Simulation summary

With PET-OMat-S (machine-learned potential), we obtain for Co2Ni [Cm] (+3% axial strain along [001] at fixed cross-section) an E_strained − E_unstrained of 8.562 meV/atom and a uniaxial stress σ (positive in tension) of 8.289 GPa. With MEAM (force field), we obtain for rock-salt TiN [Fm-3m] (+0.5% uniaxial strain along [111]) an E_strained − E_unstrained of 0.287 meV/atom and a uniaxial stress σ (positive in tension) of 1.937 GPa.